Computed values

In₃Ga₅Sb₅As₃ in Pmm2, No. 25 (+0.5% equibiaxial strain in (100)) was studied in r²SCAN, where its longest distance from Ga to its first shell of neighbours equals 2.663 Å and its strain normal to the (100) plane equals -0.295 %.
Ga₂AlN₂Sb in P6₃mc, No. 186 (at 1 GPa) was studied in r²SCAN+D3(BJ) (remark: doubtful), where its density of states within about 0.4 eV of the Fermi level equals 0.179 states/eV per atom.
Within r²SCAN, the Au-In compound Au₈In in I4/mmm, No. 139 (remark: doubtful) is found to have a density of states within about 0.2 eV of the Fermi level of 0.314 states/eV per atom.
Within MACE-MPA-0 (machine-learned potential), AgCuPS₄ in I4̄, No. 82 (+0.75% equibiaxial strain in (001)) is found to have a volume of 22.1 Å³/atom.